First-principles data

## isolated HfO₂(111) slab of 5 cation planes constructed from the rhombohedral R3 phase, indexed on a 5.1 × 5.1 × 5.1 Å cell, at +1.5% biaxial strain, bare, faces named by its polarization as cut
one-shot HSE06 on r2SCAN+rVV10 orbitals and geometries results
remark: not checked against measurements; the film left that phase as it relaxed, and what it became depends on the search; the k-mesh can miss a band edge
IE (positive polar face): 5.79 eV
ionisation energy at the polarisation's negative face: 7.88 eV
χ (P⁺ surface): 1.77 eV
electron affinity (negative polarization face): 3.87 eV
calculated band gap (counting any surface states): 4.01 eV